MS-PBEl predicts that CdCo2In2MgNi2 (space group P-4m2) has a theoretical energy gap of 0.00 eV.
HSE06 gives F5FeTl2 (space group P4/mmm) a theoretical energy gap of 4.19 eV.
r2SCAN predicts that GeHf3Si2V3 (space group P-62m) has a theoretical energy gap of 0.00 eV.
HSE06 predicts that Ca2F2Se (space group P-3m1) (same cell size and shape as Ca2SF2) has a theoretical energy gap of 3.99 eV.
HSE06 gives CsCl-type AuTi (at 5 GPa) a theoretical energy gap of 0.00 eV.
r2SCAN gives Br5In2K3 (space group I4/mmm) ((100) biaxial strain, ε_∥ = -3.6%, ε_⊥ = 0) a theoretical energy gap of 1.64 eV.
revM06 predicts that CdCl6K4 (space group R-3c) has a theoretical energy gap of 6.92 eV.
HSE06 gives GaIn2P3 (space group Immm) (same cell size and shape as In2GaAs3) a theoretical energy gap of 0.00 eV.
PBEsol predicts that AgO7ScV2 (space group C2) (uniaxial [100] strain of -0.8%) has a theoretical energy gap of 1.68 eV.
r2SCAN gives NaUO4 (space group R-3m) (+2.4% biaxial strain in the (0001) plane) a theoretical energy gap of 0.00 eV.
HSE06 gives Al3Ga3N4P2 (space group P3m1) a theoretical energy gap of 0.00 eV.
r2SCAN gives Fe3Co2Al3 (space group R3m) (at 6 GPa) (remark: doubtful) a theoretical energy gap of 0.00 eV.